gas-phase reaction Sc(vinyl)3 → Sc(vinyl)2 + vinyl; ωB97M(2)//PBE0-D3(BJ) (remark: not checked against measurements); bond dissociation enthalpy at 298 K: 358.6 kJ/mol
Ba5Al5Sn (P-6m2), r2SCAN structure; r2SCAN + Boltzmann transport with a constant relaxation time (remark: this method missed its lab check on Hall coefficients for a constant mean free path); ordinary weak-field Hall coefficient at 295 K (negative if electron-like) (field along a): 8.78 ×10⁻¹⁰ m³/C; ordinary weak-field Hall coefficient at 295 K (negative if electron-like) (field along c): -13.9 ×10⁻¹⁰ m³/C; ordinary weak-field Hall coefficient at 295 K (negative if electron-like) (averaged over directions): 1.21 ×10⁻¹⁰ m³/C
a free-standing (010) film of 6 cation layers cut from monoclinic (P21/c) HfO2, at -3% biaxial strain, bare; r2SCAN+rVV10 (remark: this method missed its lab check); change from the bulk in the spacing between cation layers 1 and 2 (counted from the surface, mean of both faces): -7.3 %; change from the bulk in the spacing between cation layers 2 and 3 (counted from the surface, mean of both faces): 2.0 %; change from the bulk in the spacing between cation layers 3 and 4 (counted from the surface, mean of both faces): -0.5 %
CH2C(O)CHCO adsorbed on the Ru (0001) facet; rev-vdW-DF2; net Bader charge on the adsorbate: -1.12 e; work function change on adsorption (one adsorbate per 1.02 nm²): -0.17 eV; highest harmonic wavenumber of the adsorbate: 3071 cm-1
zinc-blende InAs (F-43m), 300 K, relaxation-time approximation; PBEsol (partly with r2SCAN force constants) + Boltzmann transport (3- and 4-phonon and isotope scattering) (remark: the host's gap nearly or wholly closes in this functional); phonon frequency (below which 10% of the heat is carried): 0.38 THz; phonon frequency (below which 50% of the heat is carried): 1.1 THz; phonon frequency (below which 90% of the heat is carried): 2.2 THz
gaseous OsOCl4, name: tetrachlorooxoosmium; PBE0-D3(BJ)//ωB97X-D3(BJ) (remark: not checked against measurements); vertical ionization energy: 10.15 eV; adiabatic ionization energy: 10.07 eV; vertical electron affinity: 3.25 eV; adiabatic electron affinity: 3.78 eV; anion vertical detachment energy: 4.16 eV
CH3 surface species on ScSi(010) with Sc and Si in the topmost layer (axis lengths c < a < b); detailed balance with unit sticking on rev-vdW-DF2 (remark: this method missed its lab check on binding energies; the program warned about an electronic state); log10 of the desorption rate constant in s⁻¹ (200 °C): -8.1; log10 of the desorption rate constant in s⁻¹ (300 °C): -3.9; log10 of the desorption rate constant in s⁻¹ (400 °C): -1.1
gas-phase dissociation Ir(MeCp)(C4H6) → Ir(C4H6) + MeCp, ligand: butadiene; PBE0-D3(BJ)//ωB97X-D3(BJ) (remark: not checked against measurements); bond dissociation energy at 0 K: 5.43 eV
Co native oxide surface model: wurtzite CoO(0001), 5.7 OH/nm², all bridging, reaction O-H* + MoO2Cl2 → O-MoO2Cl* + HCl, 1.40 nm² cell; r2SCAN+rVV10 (remark: a structure isn't fully relaxed; other bonds change too); H-Cl distance at the transition state (a bond that the reaction forms): 1.84 Å; Mo-O distance at the transition state (a bond that the reaction forms): 2.09 Å; O-H distance at the transition state (a bond that the reaction breaks): 1.01 Å; lower bound on the transition state's imaginary frequency: 112 cm-1
the aqueous equilibrium [Sb(C4H4O6)(OH)(H2O)] ⇌ [Sb(C4H3O6)(OH)]⁻ + H2O + H⁺, ligand, in any protonation state: L-tartrate; r2SCAN-D4/SMD//B3LYP-D4 with no outer waters and a literature proton hydration energy (remark: the same calculation in ωB97M-V/SMD missed its lab check; the method's mean absolute error on like measurements is 4.0 log units); pKa at 25 °C: 3.6
GaN, interstitial Ru atom, net spin 1 μB at charge +1 and 0 μB at charge 0, in a metastable form at charge +1; DD-r2SCAN (remark: one charge is never the lowest (negative U); the spin is unsure; such values missed their lab check); emission width at 0 K (electron capture at charge +1): 0.41 eV; emission width at 0 K (hole capture at charge 0): 0.40 eV
the bcc W(110) / 7 atomic planes of Ta-terminated rock-salt TaN(111) / fcc Cu(111) junction, listed from the bottom up, matched at 10:9:12 surface cells, strained by up to 4.1%, each crystal's close-packed rows turned from the last one's by 0° then 29°; DFT-r2SCAN (remark: an idealized interface; a lower structure may exist); interlayer spacing (between the TaN and the upper Cu): 2.26 Å; shortest N-Cu distance (between the TaN and the upper Cu): 3.47 Å; shortest Ta-Cu distance (between the TaN and the upper Cu): 2.50 Å
non-crystalline In–Ga–Zn oxide with [In]:[Ga]:[Zn] = 5:1:6, H atom (neighbours Zn at 1.68 Å (which has 3 O), In at 1.96 Å (5 O); nearest O at 2.67 and 2.70 Å) at interstitial H (charge -1; as H on metal; nearest metals Zn at 1.7 Å, In at 2.0 Å, In at 2.8 Å, In at 3.0 Å and Zn at 3.1 Å); HSE06 on r2SCAN geometries (remark: such values missed their lab check, which had only other elements; a learned potential made the glass; usually not the lowest form at this charge); quadrupole coupling C_Q of ²H: 0.049 MHz; field-gradient asymmetry η: 0.47
SiCl3I* → SiCl3* + I* on the Si-terminated Mo3Si(110) surface; harmonic transition-state theory on optB88-vdW//rev-vdW-DF2 (remark: the same calculation in rev-vdW-DF2 missed its lab check on barriers; DFT didn't follow the whole path); log10 of the backward rate constant in s⁻¹ (300 °C, per site at unit coverages): -1.0; log10 of the reaction probability per collision from the gas (300 °C): 0.0
isolated system of one neutral neon atom and one neutral scandium atom, lowest electronic state found, relative to the separate atoms; scalar-relativistic Hartree-Fock (remark: not checked against measurements); interaction energy (0.125 Å apart): 10507.8 eV; interaction energy (0.15 Å apart): 7681.0 eV; interaction energy (0.2 Å apart): 4439.3 eV; interaction energy (0.25 Å apart): 2776.3 eV; interaction energy (0.3 Å apart): 1858.5 eV; interaction energy (0.35 Å apart): 1318.6 eV
[Hf(O2)(OH)4(H2O)]²⁻(aq), pentagonal bipyramidal, singlet, ligand bound by 2 O; ligand, in any protonation state: peroxide; ωB97M-V/SMD//B3LYP-D4 with 12 explicit outer waters; total intrinsic atomic orbital charge on the outer waters: -0.75 e